{"compound": "β-Si3N4 (0001) surface without adsorbates", "system": "surface Si atom (bonded to 3 N, and to Cl of the adsorbate; 0.1 Å below the adsorbate-free surface's top heavy atom) beside the adsorbed product of the step SiCl3* → SiCl2* + Cl* (earlier: Si2Cl6 dissociates at its bond to SiCl3; SiCl3 = trichlorosilyl), surface coverage 0.67 nm⁻²", "method": "r2SCAN+rVV10", "remark": "the surface is metastable, as it has a lower form; the product may have lower forms", "d_min(Si–N) [angstrom]": 1.61, "maximum Si–N bond length [angstrom]": 1.81, "surface–adsorbate Si–Cl bond length [angstrom]": 2.04}